Relaxed structures from a DFT study of the reaction Si-H* + GaEt3 → Si-Et* + GaHEt2 (ligand's swap with surface hydrogen) on Si(100)-(2×1), with one H on each dimer atom

They can include metastable forms, forms that only their symmetry keeps from distorting, and reference structures, such as a clean host or a free molecule. Many lattices were held, and may come from another functional. Learned potentials proposed many of the starting structures, and made any amorphous part.

A slab (6 C, 1 Ga, 39 H and 56 Si atoms), relaxed in r2SCAN+rVV10 with the first 32 atoms held:
102
Lattice="10.8715 0 0 0 10.8715 0 0 0 27.5" pbc="T T F"
H 0.806 0.806 6.005
H 6.239 0.804 6
H 1.912 1.912 6.005
H 7.35 1.914 6
H 3.524 3.524 6.005
H 8.957 3.522 6
H 4.63 4.63 6.005
H 10.068 4.632 6
H 0.804 6.239 6
H 6.242 6.242 6.005
H 7.348 7.348 6.005
H 1.914 7.35 6
H 3.522 8.957 6
H 8.959 8.959 6.005
H 4.632 10.068 6
H 10.066 10.066 6.005
Si 0 0 6.928
Si 5.436 0 6.928
Si 2.718 2.718 6.928
Si 8.154 2.718 6.928
Si 0 5.436 6.928
Si 5.436 5.436 6.928
Si 2.718 8.154 6.928
Si 8.154 8.154 6.928
Si 4.077 1.359 8.287
Si 9.513 1.359 8.287
Si 1.359 4.077 8.287
Si 6.795 4.077 8.287
Si 4.077 6.795 8.287
Si 9.513 6.795 8.287
Si 1.359 9.513 8.287
Si 6.795 9.513 8.287
Si 8.13 0.024 9.642
Si 5.459 2.694 9.642
Si 10.848 2.741 9.642
Si 8.177 5.412 9.64
Si 2.696 5.458 9.642
Si 0.024 8.13 9.643
Si 5.412 8.178 9.641
Si 2.741 10.849 9.64
Si 1.36 1.359 10.913
Si 4.077 4.074 10.915
Si 6.794 6.794 10.911
Si 9.514 9.515 10.915
Si 6.795 1.36 11.083
Si 9.51 4.075 11.08
Si 1.36 6.794 11.082
Si 4.076 9.515 11.08
Si 0.003 0.002 12.231
Si 2.718 2.715 12.23
Si 5.438 5.434 12.227
Si 8.153 8.153 12.223
Si 5.431 0.005 12.482
Si 8.15 2.721 12.485
Si -0.001 5.431 12.478
Si 2.72 8.155 12.48
Si 9.597 1.296 13.722
Si 3.997 1.436 13.729
Si 1.434 3.997 13.718
Si 6.715 4.155 13.727
Si 4.155 6.718 13.713
Si 9.434 6.866 13.711
Si 6.859 9.429 13.714
Si 1.288 9.591 13.722
Si 0.516 2.209 14.949
Si 4.918 3.234 14.938
Si 3.219 4.935 14.932
Si 7.649 5.944 14.939
Si 5.942 7.639 14.938
Si 10.375 8.645 14.93
Si 8.677 10.346 14.886
Si 2.214 0.503 14.951
H 2.586 0.122 16.345
H 0.15 2.592 16.343
H 5.278 2.871 16.334
H 2.84 5.315 16.325
H 8.04 5.582 16.331
H 5.558 8.011 16.329
H 10.727 8.283 16.335
H 8.321 10.694 16.305
H 7.761 2.846 16.54
H 5.489 10.701 16.58
C 5.572 0.129 17.636
C 7.994 2.575 17.579
H 4.911 0.997 17.738
H 9.079 2.675 17.689
H 10.453 10.684 17.749
Ga 7.448 0.702 17.948
H 4.096 9.52 18.307
H 6.186 3.468 18.434
H 7.56 4.569 18.397
C 7.275 3.522 18.546
H 5.772 8.998 18.489
C 5.108 9.866 18.55
H 8.485 9.37 18.738
C 10.153 10.763 18.802
C 8.678 10.419 18.995
H 10.37 0.919 19.112
H 10.817 10.103 19.372
H 7.5 3.279 19.591
H 5.098 10.18 19.598
H 8.4 10.515 20.053

A slab (6 C, 1 Ga, 39 H and 56 Si atoms), relaxed in r2SCAN+rVV10 with the first 32 atoms held:
102
Lattice="10.8715 0 0 0 10.8715 0 0 0 27.5" pbc="T T F"
H 0.806 0.806 6.005
H 6.239 0.804 6
H 1.912 1.912 6.005
H 7.35 1.914 6
H 3.524 3.524 6.005
H 8.957 3.522 6
H 4.63 4.63 6.005
H 10.068 4.632 6
H 0.804 6.239 6
H 6.242 6.242 6.005
H 7.348 7.348 6.005
H 1.914 7.35 6
H 3.522 8.957 6
H 8.959 8.959 6.005
H 4.632 10.068 6
H 10.066 10.066 6.005
Si 0 0 6.928
Si 5.436 0 6.928
Si 2.718 2.718 6.928
Si 8.154 2.718 6.928
Si 0 5.436 6.928
Si 5.436 5.436 6.928
Si 2.718 8.154 6.928
Si 8.154 8.154 6.928
Si 4.077 1.359 8.287
Si 9.513 1.359 8.287
Si 1.359 4.077 8.287
Si 6.795 4.077 8.287
Si 4.077 6.795 8.287
Si 9.513 6.795 8.287
Si 1.359 9.513 8.287
Si 6.795 9.513 8.287
Si 8.129 0.025 9.645
Si 5.463 2.692 9.645
Si 10.848 2.737 9.64
Si 8.177 5.406 9.641
Si 2.697 5.457 9.64
Si 0.021 8.135 9.642
Si 5.415 8.18 9.635
Si 2.739 10.852 9.644
Si 1.349 1.355 10.921
Si 4.08 4.075 10.915
Si 6.796 6.798 10.902
Si 9.512 9.519 10.92
Si 6.798 1.36 11.094
Si 9.498 4.05 11.079
Si 1.36 6.795 11.072
Si 4.096 9.528 11.074
Si 2.72 2.711 12.227
Si 5.439 5.445 12.221
Si 8.151 8.152 12.22
Si 10.854 0.012 12.252
Si 10.86 5.417 12.444
Si 2.736 8.168 12.448
Si 5.454 0 12.505
Si 8.155 2.694 12.52
Si 3.997 1.43 13.74
Si 1.411 3.996 13.688
Si 6.722 4.169 13.721
Si 4.155 6.743 13.696
Si 9.442 6.847 13.678
Si 6.898 9.43 13.741
Si 1.311 9.589 13.686
Si 9.565 1.248 13.804
Si 2.197 0.504 14.944
Si 0.509 2.221 14.945
Si 4.867 3.303 14.868
Si 3.166 4.982 14.89
Si 7.657 5.954 14.932
Si 5.943 7.645 14.937
Si 10.428 8.602 14.869
Si 8.707 10.265 15.011
H 7.163 1.739 15.708
H 2.548 0.108 16.339
H 0.192 2.648 16.34
H 2.815 5.333 16.298
H 8.058 5.587 16.321
H 5.561 8.011 16.335
H 10.815 8.201 16.258
H 5.091 3.094 16.359
C 8.397 10.28 16.885
H 5.028 10.781 17.008
Ga 6.497 1.995 17.127
H 7.368 10.589 17.081
H 8.445 9.225 17.19
H 9.327 1.297 17.444
H 10.43 10.796 17.481
C 9.399 0.233 17.688
C 5.171 0.664 17.793
H 4.209 1.185 17.876
H 8.361 3.535 17.911
H 6.819 4.337 18.068
C 7.333 3.389 18.265
H 9.234 0.123 18.765
H 6.468 10.349 19.107
C 5.5 10.859 19.126
H 4.749 10.104 19.388
C 7.313 3.086 19.764
H 5.536 0.709 19.946
H 7.805 2.137 19.995
H 6.29 3.019 20.145
H 7.824 3.864 20.342

A slab (6 C, 1 Ga, 39 H and 56 Si atoms), relaxed in r2SCAN+rVV10 with the first 32 atoms held:
102
Lattice="10.8715 0 0 0 10.8715 0 0 0 27.5" pbc="T T F"
H 0.806 0.806 6.005
H 6.239 0.804 6
H 1.912 1.912 6.005
H 7.35 1.914 6
H 3.524 3.524 6.005
H 8.957 3.522 6
H 4.63 4.63 6.005
H 10.068 4.632 6
H 0.804 6.239 6
H 6.242 6.242 6.005
H 7.348 7.348 6.005
H 1.914 7.35 6
H 3.522 8.957 6
H 8.959 8.959 6.005
H 4.632 10.068 6
H 10.066 10.066 6.005
Si 0 0 6.928
Si 5.436 0 6.928
Si 2.718 2.718 6.928
Si 8.154 2.718 6.928
Si 0 5.436 6.928
Si 5.436 5.436 6.928
Si 2.718 8.154 6.928
Si 8.154 8.154 6.928
Si 4.077 1.359 8.287
Si 9.513 1.359 8.287
Si 1.359 4.077 8.287
Si 6.795 4.077 8.287
Si 4.077 6.795 8.287
Si 9.513 6.795 8.287
Si 1.359 9.513 8.287
Si 6.795 9.513 8.287
Si 8.131 0.023 9.642
Si 5.461 2.694 9.641
Si 10.848 2.74 9.642
Si 8.177 5.411 9.64
Si 2.695 5.46 9.641
Si 0.023 8.132 9.642
Si 5.412 8.178 9.642
Si 2.74 10.848 9.642
Si 1.358 1.358 10.914
Si 4.08 4.078 10.911
Si 6.794 6.793 10.911
Si 9.512 9.514 10.916
Si 6.796 1.358 11.082
Si 9.509 4.074 11.08
Si 1.361 6.798 11.08
Si 4.077 9.514 11.081
Si 10.87 0.001 12.234
Si 2.723 2.717 12.22
Si 5.439 5.435 12.228
Si 8.153 8.15 12.224
Si 5.435 0.003 12.483
Si 8.149 2.718 12.486
Si -0.001 5.435 12.471
Si 2.721 8.157 12.482
Si 9.593 1.294 13.728
Si 4 1.44 13.72
Si 1.437 4.004 13.7
Si 6.715 4.153 13.726
Si 4.157 6.72 13.717
Si 9.435 6.863 13.712
Si 6.862 9.424 13.718
Si 1.288 9.594 13.724
Si 2.211 0.518 14.939
Si 0.517 2.226 14.932
Si 4.915 3.237 14.936
Si 3.215 4.936 14.927
Si 7.653 5.936 14.942
Si 5.947 7.635 14.947
Si 10.38 8.64 14.933
Si 8.681 10.338 14.895
H 2.584 0.149 16.331
H 0.152 2.634 16.317
H 5.271 2.881 16.337
H 2.832 5.311 16.32
H 8.043 5.563 16.333
H 5.568 8.005 16.341
H 10.732 8.272 16.336
H 8.285 10.67 16.31
H 5.492 10.709 16.471
H 7.638 2.498 16.626
H 0.164 10.863 17.219
C 5.22 10.787 17.533
C 8.036 2.436 17.648
H 9.057 2.832 17.601
H 4.9 0.949 17.697
H 4.34 10.149 17.679
Ga 8.072 0.531 18.212
C 0.15 0.185 18.298
H 7.127 4.333 18.282
H 6.613 9.332 18.335
H 0.284 1.264 18.423
C 6.378 10.399 18.446
C 7.18 3.283 18.595
H 6.151 2.913 18.654
H 1.037 10.564 18.716
H 9.629 9.481 18.831
C 9.721 10.57 18.927
H 6.081 10.519 19.497
H 7.58 3.276 19.614
H 9.73 10.766 20.009

A slab (6 C, 1 Ga, 39 H and 56 Si atoms), relaxed in r2SCAN+rVV10 with the first 32 atoms held:
102
Lattice="10.8715 0 0 0 10.8715 0 0 0 27.5" pbc="T T F"
H 0.806 0.806 6.005
H 6.239 0.804 6
H 1.912 1.912 6.005
H 7.35 1.914 6
H 3.524 3.524 6.005
H 8.957 3.522 6
H 4.63 4.63 6.005
H 10.068 4.632 6
H 0.804 6.239 6
H 6.242 6.242 6.005
H 7.348 7.348 6.005
H 1.914 7.35 6
H 3.522 8.957 6
H 8.959 8.959 6.005
H 4.632 10.068 6
H 10.066 10.066 6.005
Si 0 0 6.928
Si 5.436 0 6.928
Si 2.718 2.718 6.928
Si 8.154 2.718 6.928
Si 0 5.436 6.928
Si 5.436 5.436 6.928
Si 2.718 8.154 6.928
Si 8.154 8.154 6.928
Si 4.077 1.359 8.287
Si 9.513 1.359 8.287
Si 1.359 4.077 8.287
Si 6.795 4.077 8.287
Si 4.077 6.795 8.287
Si 9.513 6.795 8.287
Si 1.359 9.513 8.287
Si 6.795 9.513 8.287
Si 8.131 0.024 9.641
Si 5.461 2.694 9.641
Si 10.848 2.741 9.642
Si 8.178 5.41 9.641
Si 2.694 5.46 9.641
Si 0.024 8.131 9.642
Si 5.412 8.177 9.642
Si 2.739 10.849 9.642
Si 1.358 1.36 10.916
Si 4.077 4.076 10.91
Si 6.794 6.791 10.91
Si 9.514 9.516 10.914
Si 6.797 1.358 11.082
Si 9.512 4.076 11.083
Si 1.36 6.796 11.081
Si 4.074 9.513 11.081
Si -0.001 0.002 12.236
Si 2.721 2.718 12.225
Si 5.435 5.432 12.225
Si 8.156 8.149 12.219
Si 5.432 0.003 12.478
Si 8.153 2.717 12.485
Si 0.002 5.435 12.48
Si 2.717 8.155 12.484
Si 9.595 1.293 13.734
Si 4 1.438 13.721
Si 1.44 4 13.715
Si 6.715 4.152 13.719
Si 4.156 6.716 13.716
Si 9.436 6.872 13.714
Si 6.86 9.423 13.704
Si 1.284 9.593 13.727
Si 2.217 0.508 14.947
Si 0.521 2.217 14.948
Si 4.927 3.226 14.941
Si 3.226 4.93 14.935
Si 7.649 5.937 14.929
Si 5.944 7.638 14.938
Si 10.371 8.652 14.944
Si 8.659 10.347 14.901
H 2.602 0.133 16.339
H 0.165 2.614 16.339
H 5.297 2.847 16.335
H 2.847 5.314 16.327
H 8.042 5.554 16.311
H 5.561 8.022 16.328
H 10.747 8.275 16.334
H 8.194 10.733 16.284
H 8.08 2.578 16.487
H 10.819 0.217 17.217
H 8.242 7.916 17.171
C 8.101 2.834 17.555
H 7.519 3.756 17.669
H 9.14 3.075 17.799
H 6.508 1.5 18.175
C 10.524 10.832 18.244
C 8.157 7.908 18.265
Ga 8.538 10.848 18.345
C 7.559 1.699 18.417
H 6.505 9.309 18.406
H 0.024 9.814 18.412
H 7.575 7.017 18.528
H 9.171 7.765 18.652
C 7.531 9.2 18.777
H 1.399 0.936 19.144
H 10.84 1.964 19.058
C 0.305 0.936 19.225
H 7.562 2.003 19.474
H 7.443 9.169 19.873
H 0.063 0.687 20.263

A slab (6 C, 1 Ga, 39 H and 56 Si atoms), relaxed in r2SCAN+rVV10 with the first 32 atoms held:
102
Lattice="10.8715 0 0 0 10.8715 0 0 0 27.5" pbc="T T F"
H 0.806 0.806 6.005
H 6.239 0.804 6
H 1.912 1.912 6.005
H 7.35 1.914 6
H 3.524 3.524 6.005
H 8.957 3.522 6
H 4.63 4.63 6.005
H 10.068 4.632 6
H 0.804 6.239 6
H 6.242 6.242 6.005
H 7.348 7.348 6.005
H 1.914 7.35 6
H 3.522 8.957 6
H 8.959 8.959 6.005
H 4.632 10.068 6
H 10.066 10.066 6.005
Si 0 0 6.928
Si 5.436 0 6.928
Si 2.718 2.718 6.928
Si 8.154 2.718 6.928
Si 0 5.436 6.928
Si 5.436 5.436 6.928
Si 2.718 8.154 6.928
Si 8.154 8.154 6.928
Si 4.077 1.359 8.287
Si 9.513 1.359 8.287
Si 1.359 4.077 8.287
Si 6.795 4.077 8.287
Si 4.077 6.795 8.287
Si 9.513 6.795 8.287
Si 1.359 9.513 8.287
Si 6.795 9.513 8.287
Si 8.13 0.023 9.642
Si 5.46 2.693 9.641
Si 10.848 2.741 9.642
Si 8.177 5.413 9.642
Si 2.694 5.458 9.641
Si 0.021 8.131 9.642
Si 5.414 8.178 9.641
Si 2.742 10.849 9.641
Si 1.361 1.36 10.913
Si 4.076 4.073 10.91
Si 6.796 6.796 10.914
Si 9.511 9.513 10.917
Si 6.797 1.359 11.083
Si 9.51 4.075 11.082
Si 1.356 6.793 11.08
Si 4.08 9.515 11.08
Si 0.004 0 12.227
Si 2.719 2.716 12.229
Si 5.437 5.431 12.22
Si 8.153 8.154 12.234
Si 5.436 0.005 12.485
Si 8.152 2.719 12.486
Si 10.868 5.432 12.482
Si 2.719 8.154 12.47
Si 9.601 1.29 13.722
Si 4.002 1.439 13.727
Si 1.434 3.997 13.718
Si 6.714 4.155 13.721
Si 4.151 6.717 13.7
Si 9.432 6.865 13.724
Si 6.861 9.433 13.728
Si 1.291 9.589 13.713
Si 2.219 0.5 14.942
Si 0.521 2.207 14.947
Si 4.919 3.24 14.937
Si 3.219 4.939 14.927
Si 7.634 5.944 14.94
Si 5.927 7.64 14.932
Si 10.386 8.645 14.934
Si 8.687 10.342 14.9
H 2.595 0.11 16.332
H 0.155 2.586 16.342
H 5.278 2.887 16.337
H 2.844 5.323 16.32
H 8.002 5.572 16.332
H 5.516 8.006 16.315
H 10.754 8.292 16.336
H 8.35 10.725 16.317
H 8.276 2.605 16.449
H 5.709 0.557 16.635
H 8.167 8.007 17.239
C 8.256 2.905 17.506
H 8.914 3.777 17.6
H 5.305 10.027 17.611
C 5.733 0.163 17.661
H 7.237 3.246 17.712
H 3.863 1.165 18.233
Ga 7.629 0.082 18.252
H 9.725 1.505 18.275
C 7.946 8.007 18.314
C 8.669 1.762 18.427
H 6.863 7.882 18.41
C 4.896 1.054 18.584
H 5.316 2.062 18.668
H 8.418 7.109 18.73
H 9.521 9.376 18.911
C 8.429 9.293 18.977
H 8.599 2.082 19.476
H 4.846 0.644 19.598
H 8.201 9.269 20.052

A slab (6 C, 1 Ga, 39 H and 56 Si atoms), relaxed in r2SCAN+rVV10 with the first 32 atoms held:
102
Lattice="10.8715 0 0 0 10.8715 0 0 0 27.5" pbc="T T F"
H 0.806 0.806 6.006
H 6.239 0.804 6
H 1.912 1.912 6.006
H 7.35 1.914 6
H 3.524 3.524 6.006
H 8.957 3.522 6
H 4.63 4.63 6.006
H 10.068 4.632 6
H 0.804 6.239 6
H 6.242 6.242 6.006
H 7.348 7.348 6.006
H 1.914 7.35 6
H 3.522 8.957 6
H 8.959 8.959 6.006
H 4.632 10.068 6
H 10.066 10.066 6.006
Si 0 0 6.928
Si 5.436 0 6.928
Si 2.718 2.718 6.928
Si 8.154 2.718 6.928
Si 0 5.436 6.928
Si 5.436 5.436 6.928
Si 2.718 8.154 6.928
Si 8.154 8.154 6.928
Si 4.077 1.359 8.287
Si 9.513 1.359 8.287
Si 1.359 4.077 8.287
Si 6.795 4.077 8.287
Si 4.077 6.795 8.287
Si 9.513 6.795 8.287
Si 1.359 9.513 8.287
Si 6.795 9.513 8.287
Si 8.131 0.024 9.643
Si 5.461 2.694 9.642
Si 10.848 2.74 9.642
Si 8.177 5.411 9.641
Si 2.695 5.46 9.642
Si 0.023 8.132 9.643
Si 5.412 8.178 9.642
Si 2.74 10.849 9.642
Si 1.358 1.358 10.916
Si 4.08 4.077 10.911
Si 6.794 6.792 10.912
Si 9.512 9.513 10.917
Si 6.796 1.359 11.083
Si 9.51 4.074 11.081
Si 1.36 6.798 11.081
Si 4.077 9.515 11.082
Si 10.87 0 12.235
Si 2.722 2.717 12.222
Si 5.438 5.434 12.229
Si 8.153 8.149 12.226
Si 5.434 0.003 12.484
Si 8.149 2.718 12.488
Si -0.001 5.435 12.473
Si 2.72 8.157 12.483
Si 9.593 1.293 13.73
Si 4 1.44 13.723
Si 1.436 4.003 13.703
Si 6.715 4.153 13.728
Si 4.156 6.72 13.718
Si 9.435 6.862 13.714
Si 6.861 9.424 13.719
Si 1.288 9.594 13.726
Si 2.211 0.518 14.941
Si 0.515 2.225 14.936
Si 4.915 3.237 14.939
Si 3.215 4.936 14.929
Si 7.652 5.936 14.945
Si 5.946 7.635 14.947
Si 10.379 8.639 14.934
Si 8.68 10.337 14.896
H 2.583 0.15 16.334
H 0.149 2.631 16.321
H 5.271 2.88 16.34
H 2.833 5.312 16.322
H 8.041 5.562 16.336
H 5.566 8.004 16.341
H 10.731 8.27 16.336
H 8.285 10.671 16.31
H 5.52 10.724 16.468
H 7.615 2.436 16.666
H 0.131 10.835 17.197
C 5.228 10.77 17.526
H 9.026 2.802 17.641
H 4.345 10.13 17.638
H 4.908 0.927 17.716
C 8.011 2.392 17.691
Ga 8.066 0.485 18.25
C 0.14 0.129 18.282
H 7.051 4.275 18.286
H 6.603 9.287 18.313
H 0.284 1.203 18.432
C 6.369 10.351 18.449
C 7.14 3.236 18.625
H 6.123 2.837 18.704
H 1.031 10.492 18.669
H 9.621 9.42 18.806
C 9.721 10.505 18.926
H 6.055 10.444 19.498
H 7.55 3.267 19.64
H 9.751 10.678 20.011

A slab (2 C, 28 H and 56 Si atoms), relaxed in r2SCAN+rVV10 with the first 32 atoms held:
86
Lattice="10.8715 0 0 0 10.8715 0 0 0 27.5" pbc="T T F"
H 0.806 0.806 6.005
H 6.239 0.804 6
H 1.912 1.912 6.005
H 7.35 1.914 6
H 3.524 3.524 6.005
H 8.957 3.522 6
H 4.63 4.63 6.005
H 10.068 4.632 6
H 0.804 6.239 6
H 6.242 6.242 6.005
H 7.348 7.348 6.005
H 1.914 7.35 6
H 3.522 8.957 6
H 8.959 8.959 6.005
H 4.632 10.068 6
H 10.066 10.066 6.005
Si 0 0 6.928
Si 5.436 0 6.928
Si 2.718 2.718 6.928
Si 8.154 2.718 6.928
Si 0 5.436 6.928
Si 5.436 5.436 6.928
Si 2.718 8.154 6.928
Si 8.154 8.154 6.928
Si 4.077 1.359 8.287
Si 9.513 1.359 8.287
Si 1.359 4.077 8.287
Si 6.795 4.077 8.287
Si 4.077 6.795 8.287
Si 9.513 6.795 8.287
Si 1.359 9.513 8.287
Si 6.795 9.513 8.287
Si 8.131 0.024 9.642
Si 5.462 2.693 9.64
Si 10.848 2.741 9.642
Si 8.178 5.409 9.641
Si 2.694 5.46 9.641
Si 0.023 8.133 9.641
Si 5.412 8.178 9.641
Si 2.738 10.849 9.643
Si 1.352 1.356 10.919
Si 4.079 4.076 10.908
Si 6.795 6.793 10.908
Si 9.514 9.515 10.915
Si 6.797 1.36 11.082
Si 9.512 4.073 11.083
Si 1.359 6.797 11.079
Si 4.075 9.513 11.08
Si 10.862 0.003 12.243
Si 2.724 2.715 12.219
Si 5.436 5.436 12.223
Si 8.156 8.149 12.219
Si 8.157 2.713 12.49
Si 0 5.437 12.476
Si 2.716 8.157 12.482
Si 5.437 10.87 12.477
Si 4.002 1.434 13.717
Si 1.443 4.003 13.701
Si 6.718 4.156 13.715
Si 4.154 6.719 13.714
Si 9.438 6.872 13.716
Si 6.881 9.437 13.704
Si 1.279 9.588 13.726
Si 9.577 1.274 13.752
Si 2.209 0.51 14.936
Si 0.518 2.224 14.927
Si 4.928 3.227 14.931
Si 3.226 4.929 14.93
Si 7.646 5.946 14.931
Si 5.945 7.651 14.923
Si 10.355 8.665 14.936
Si 8.635 10.358 14.981
H 2.584 0.14 16.334
H 0.185 2.646 16.318
H 5.306 2.851 16.327
H 2.844 5.303 16.324
H 8.019 5.572 16.328
H 5.565 8.025 16.319
H 10.738 8.269 16.327
H 7.249 0.59 16.69
C 8.063 10.728 16.75
H 7.607 9.803 17.126
H 9.553 1.308 17.394
C 9.156 0.339 17.703
H 9.995 10.509 17.739
H 8.772 0.447 18.722

A slab (2 C, 28 H and 56 Si atoms), relaxed in r2SCAN+rVV10 with the first 32 atoms held:
86
Lattice="10.8715 0 0 0 10.8715 0 0 0 27.5" pbc="T T F"
H 0.806 0.806 6.005
H 6.239 0.804 6
H 1.912 1.912 6.005
H 7.35 1.914 6
H 3.524 3.524 6.005
H 8.957 3.522 6
H 4.63 4.63 6.005
H 10.068 4.632 6
H 0.804 6.239 6
H 6.242 6.242 6.005
H 7.348 7.348 6.005
H 1.914 7.35 6
H 3.522 8.957 6
H 8.959 8.959 6.005
H 4.632 10.068 6
H 10.066 10.066 6.005
Si 0 0 6.928
Si 5.436 0 6.928
Si 2.718 2.718 6.928
Si 8.154 2.718 6.928
Si 0 5.436 6.928
Si 5.436 5.436 6.928
Si 2.718 8.154 6.928
Si 8.154 8.154 6.928
Si 4.077 1.359 8.287
Si 9.513 1.359 8.287
Si 1.359 4.077 8.287
Si 6.795 4.077 8.287
Si 4.077 6.795 8.287
Si 9.513 6.795 8.287
Si 1.359 9.513 8.287
Si 6.795 9.513 8.287
Si 8.13 0.024 9.641
Si 5.459 2.695 9.642
Si 10.848 2.742 9.642
Si 8.177 5.412 9.641
Si 2.695 5.459 9.642
Si 0.025 8.129 9.64
Si 5.412 8.178 9.642
Si 2.741 10.848 9.642
Si 1.359 1.359 10.913
Si 4.077 4.077 10.915
Si 6.795 6.795 10.912
Si 9.514 9.511 10.908
Si 6.794 1.36 11.081
Si 9.512 4.078 11.082
Si 1.36 6.795 11.082
Si 4.076 9.512 11.082
Si 2.717 2.718 12.228
Si 5.436 5.437 12.228
Si 8.157 8.153 12.222
Si 0 10.869 12.222
Si 8.156 2.716 12.481
Si 0 5.437 12.483
Si 2.716 8.154 12.484
Si 5.438 10.869 12.481
Si 9.583 1.267 13.713
Si 4 1.433 13.719
Si 1.434 4 13.721
Si 6.719 4.154 13.718
Si 4.155 6.719 13.721
Si 9.437 6.878 13.72
Si 6.887 9.441 13.713
Si 1.275 9.588 13.719
Si 2.206 0.506 14.933
Si 0.5 2.205 14.93
Si 4.93 3.225 14.935
Si 3.227 4.928 14.938
Si 7.647 5.946 14.934
Si 5.948 7.653 14.93
Si 10.352 8.674 14.939
Si 8.638 10.387 14.982
H 2.581 0.13 16.33
H 0.123 2.578 16.327
H 5.307 2.847 16.33
H 2.853 5.302 16.334
H 8.022 5.57 16.33
H 5.574 8.03 16.327
H 10.762 8.265 16.315
C 8.09 0.059 16.728
H 8.264 1.139 16.804
H 7.004 10.791 16.788
H 8.601 9.123 17.836
C 8.78 10.201 17.88
H 9.863 10.35 17.856
H 8.415 10.56 18.848

A slab (2 C, 28 H and 56 Si atoms), relaxed in r2SCAN+rVV10 with the first 32 atoms held:
86
Lattice="10.8715 0 0 0 10.8715 0 0 0 27.5" pbc="T T F"
H 0.806 0.806 6.006
H 6.239 0.804 6
H 1.912 1.912 6.006
H 7.35 1.914 6
H 3.524 3.524 6.006
H 8.957 3.522 6
H 4.63 4.63 6.006
H 10.068 4.632 6
H 0.804 6.239 6
H 6.242 6.242 6.006
H 7.348 7.348 6.006
H 1.914 7.35 6
H 3.522 8.957 6
H 8.959 8.959 6.006
H 4.632 10.068 6
H 10.066 10.066 6.006
Si 0 0 6.928
Si 5.436 0 6.928
Si 2.718 2.718 6.928
Si 8.154 2.718 6.928
Si 0 5.436 6.928
Si 5.436 5.436 6.928
Si 2.718 8.154 6.928
Si 8.154 8.154 6.928
Si 4.077 1.359 8.287
Si 9.513 1.359 8.287
Si 1.359 4.077 8.287
Si 6.795 4.077 8.287
Si 4.077 6.795 8.287
Si 9.513 6.795 8.287
Si 1.359 9.513 8.287
Si 6.795 9.513 8.287
Si 8.13 0.024 9.644
Si 5.46 2.694 9.643
Si 10.848 2.74 9.642
Si 8.177 5.412 9.641
Si 2.695 5.458 9.642
Si 0.023 8.13 9.642
Si 5.414 8.178 9.641
Si 2.742 10.849 9.642
Si 1.358 1.357 10.914
Si 4.077 4.076 10.916
Si 6.796 6.796 10.914
Si 9.512 9.511 10.915
Si 6.796 1.36 11.085
Si 9.506 4.069 11.08
Si 1.359 6.794 11.079
Si 4.084 9.519 11.079
Si 2.717 2.716 12.229
Si 5.438 5.436 12.228
Si 8.154 8.153 12.231
Si -0.001 10.87 12.23
Si 5.442 0.001 12.491
Si 8.153 2.712 12.493
Si 10.866 5.428 12.47
Si 2.725 8.159 12.47
Si 9.583 1.264 13.731
Si 4.001 1.44 13.728
Si 1.425 3.998 13.711
Si 6.712 4.154 13.729
Si 4.155 6.728 13.71
Si 9.438 6.86 13.711
Si 6.887 9.441 13.732
Si 1.292 9.586 13.71
Si 2.209 0.505 14.937
Si 0.504 2.207 14.935
Si 4.897 3.256 14.938
Si 3.202 4.952 14.918
Si 7.647 5.944 14.938
Si 5.944 7.649 14.936
Si 10.386 8.639 14.917
Si 8.688 10.336 14.973
H 2.583 0.125 16.333
H 0.135 2.587 16.332
H 2.828 5.327 16.314
H 8.025 5.569 16.334
H 5.562 8.018 16.332
H 10.766 8.26 16.312
H 6.254 0.652 16.375
H 7.502 1.897 16.376
H 5.221 2.931 16.355
C 8.256 10.766 16.763
C 7.181 0.971 16.864
H 9.178 0.213 17.266
H 7.934 9.844 17.263
H 6.937 1.214 17.902

A slab (2 C, 28 H and 56 Si atoms), relaxed in r2SCAN+rVV10 with the first 32 atoms held:
86
Lattice="10.8715 0 0 0 10.8715 0 0 0 27.5" pbc="T T F"
H 0.806 0.806 6.005
H 6.239 0.804 6
H 1.912 1.912 6.005
H 7.35 1.914 6
H 3.524 3.524 6.005
H 8.957 3.522 6
H 4.63 4.63 6.005
H 10.068 4.632 6
H 0.804 6.239 6
H 6.242 6.242 6.005
H 7.348 7.348 6.005
H 1.914 7.35 6
H 3.522 8.957 6
H 8.959 8.959 6.005
H 4.632 10.068 6
H 10.066 10.066 6.005
Si 0 0 6.928
Si 5.436 0 6.928
Si 2.718 2.718 6.928
Si 8.154 2.718 6.928
Si 0 5.436 6.928
Si 5.436 5.436 6.928
Si 2.718 8.154 6.928
Si 8.154 8.154 6.928
Si 4.077 1.359 8.287
Si 9.513 1.359 8.287
Si 1.359 4.077 8.287
Si 6.795 4.077 8.287
Si 4.077 6.795 8.287
Si 9.513 6.795 8.287
Si 1.359 9.513 8.287
Si 6.795 9.513 8.287
Si 8.131 0.024 9.642
Si 5.462 2.693 9.64
Si 10.848 2.74 9.642
Si 8.178 5.409 9.64
Si 2.694 5.46 9.641
Si 0.023 8.133 9.642
Si 5.412 8.177 9.64
Si 2.738 10.849 9.643
Si 1.352 1.356 10.919
Si 4.08 4.076 10.908
Si 6.795 6.792 10.908
Si 9.514 9.515 10.916
Si 6.797 1.361 11.083
Si 9.512 4.073 11.082
Si 1.359 6.797 11.079
Si 4.075 9.513 11.079
Si 10.862 0.003 12.244
Si 2.724 2.715 12.219
Si 5.436 5.435 12.223
Si 8.156 8.148 12.22
Si 8.158 2.714 12.49
Si 0 5.436 12.476
Si 2.717 8.156 12.481
Si 5.437 10.87 12.476
Si 4.002 1.433 13.716
Si 1.443 4.002 13.702
Si 6.719 4.156 13.716
Si 4.154 6.718 13.714
Si 9.438 6.87 13.717
Si 6.88 9.436 13.705
Si 1.281 9.588 13.726
Si 9.577 1.275 13.754
Si 2.211 0.51 14.938
Si 0.518 2.224 14.929
Si 4.929 3.226 14.931
Si 3.226 4.928 14.93
Si 7.645 5.946 14.933
Si 5.944 7.65 14.925
Si 10.357 8.664 14.934
Si 8.637 10.356 14.979
H 2.588 0.139 16.334
H 0.185 2.649 16.32
H 5.307 2.848 16.326
H 2.843 5.303 16.324
H 8.018 5.571 16.33
H 5.564 8.025 16.32
H 10.738 8.275 16.327
H 7.259 0.562 16.721
C 8.085 10.712 16.758
H 7.652 9.776 17.135
H 9.545 1.322 17.4
C 9.194 0.33 17.69
H 10.059 10.531 17.672
H 8.844 0.391 18.724
